Within r2SCAN, Sr4BaS5 (strontium barium sulfide) (space group I4/mmm) is found to have a softest optical mode frequency at q = 0 (negative if unstable) of 48.09 1/cm, a ⟨ε∞⟩ of 4.298, a long-wavelength refractive index n∞ averaged over polarisation directions of 2.073 and a ne − no of -0.002.

intermetallic HfCuZn2 (space group F-43m) was studied in HSE06, where its softest optical mode frequency at q = 0 (negative if unstable) equals 144.1 1/cm.

Within r2SCAN, MgTaRu2 (space group P4/mmm) is found to have a softest optical mode frequency at q = 0 (negative if unstable) of 109.0 1/cm.

Cs2K2OCl2 (space group I4/mmm) was studied in r2SCAN, where its softest optical mode frequency at q = 0 (negative if unstable) equals 35.35 1/cm.

Within PET-OMat-S (machine-learned potential), Ga2NP (space group R3m) is found to have a softest optical mode frequency at q = 0 (negative if unstable) of 64.78 1/cm.

MgIrCuAl (space group F-43m) was studied in PBEsol, where its softest optical mode frequency at q = 0 (negative if unstable) equals 125.6 1/cm, its electron-phonon mass enhancement parameter λ equals 0.267 and its electronic mean free path ℓ at 300 K equals 16.73 nm.

Within HSE06+D3, Ag2TeI6 (space group R-3) is found to have a softest optical mode frequency at q = 0 (negative if unstable) of 12.30 1/cm.

Within r2SCAN+D3(BJ), HfTiTe4 (hafnium titanium telluride) (space group P2/m) (P = 6 GPa) is found to have a softest optical mode frequency at q = 0 (negative if unstable) of 87.02 1/cm.

Within HISS+SOC, ZnBaOS (space group P3m1) is found to have a softest optical mode frequency at q = 0 (negative if unstable) of 84.87 1/cm.

NbTa2CN2 (space group Pm) (applied [100]–[010] shear of +3%) was studied in PET-OMat-S (machine-learned potential), where its softest optical mode frequency at q = 0 (negative if unstable) equals 141.5 1/cm.

Within SevenNet-l3i5 (machine-learned potential), PbCl2 (space group P21/m) (+1% biaxial strain in the (100) plane) is found to have a softest optical mode frequency at q = 0 (negative if unstable) of 32.97 1/cm.

Within CHGNet 0.3.0 (machine-learned potential), Zn4S3Se (space group P-4m2) (P = 8 GPa) is found to have a softest optical mode frequency at q = 0 (negative if unstable) of 55.53 1/cm.